First-principles data

| compound | symmetry | case | functional | result |
|---|---|---|---|---|
| GaSc2BN4 | #156 | - | PET-OMAD-S (machine-learned potential) | formation energy -1.0 eV per atom |
| MgAl3 | #65 | - | MACE-MPA-0 (machine-learned potential) | volume per atom 18 A^3/atom |
| MgO2 | I41/amd | - | GGA-PBE | DOS near EF (about ±0.2 eV) 1.726 states/eV per atom; energy relative to the Pa-3 phase 879.5 meV per atom |
| wurtzite SiGe | #186 | - | GGA-PBEsol | volume per atom 21 A^3/atom |
| MgAg2SiS4 | I-4 | +3% biaxial strain in the (001) plane | GGA-PBEsol | volume per atom 21 A^3/atom |
| VTaO4 | #119 | non-spin-polarized | WC | DOS near EF (about ±0.4 eV) 0.497 states/eV per atom |
| TiMo3N4 | #10 | - | SevenNet-l3i5 (machine-learned potential) | lowest zone-center optical phonon frequency (negative if imaginary) -108.0 cm⁻¹ |
| Au4MnO4 | #121 | -1.5% strain applied along the [001] axis | GGA-PBE | a-axis length 8.402 Å; lattice parameter c 4.156 Å; ρ_calc 10.26 g/cm^3; average nearest-neighbour interatomic distance 1.981 Å; minimum first-shell distance around O 1.668 Å; longest O–X distance (X = first-shell neighbor) 1.668 Å |